Computed values

rhombohedral ZnSiN2 (zinc silicon nitride) (R3m, rhombohedral), (11-20) plane strained biaxially by +1.5% by PBEsol → perpendicular strain ε⊥ along the (11-20) normal -0.896 %
trigonal Ge5Si (P3m1, trigonal), (11-20) plane strained biaxially by +0.75% by PBEsol → perpendicular strain ε⊥ along the (11-20) normal -0.341 %
hexagonal lithium peroxide, (11-20) plane strained biaxially by +3% by PBEsol → perpendicular strain ε⊥ along the (11-20) normal -1.282 %
6H-silicon carbide (P63mc, hexagonal), (11-20) plane strained biaxially by +2.4% by PBEsol → perpendicular strain ε⊥ along the (11-20) normal -0.701 %